Calculated properties

1. Ti4NbC4 in I4/m, (001) surface, ending in Ti4NbC4 over Ti4NbC4: DFT (r2SCAN) surface energy 1.85 J/m2
2. gurimite (barium orthovanadate), (10-11) surface plane, terminated by a half layer of Ba, with Ba and O beneath: DFT (r2SCAN) surface energy 0.66 J/m2
3. Y3Ga5(110) slab in Pnma, #62, terminated by a half layer of Ga, with Y, Y, YGa, Ga, Ga, 2 Ga, Ga, Ga, YGa, Y, Y, 2 Ga and Y beneath: DFT (r2SCAN) surface energy 1.27 J/m2
4. Ca2MoO4(010) slab in Pbca, #61, O-terminated, with Ca beneath: r2SCAN+U surface energy 1.10 J/m2